Computed values

Compound  Symmetry  System  Method  Result
Y2CdSe4  P-6m2, no. 187  at 1.5 GPa  DFT-PBEsol  theoretical density 4.628 g/cc; mean distance to the closest neighbouring atom 2.670 angstrom; minimum distance from Cd to any other atom 2.741 angstrom
MgZnSe2  P3m1, no. 156  -  DFT-PBE  lowest zone-centre optic mode frequency (negative when imaginary) 51.68 cm⁻¹; orientationally averaged electronic relative permittivity εr,∞ 5.868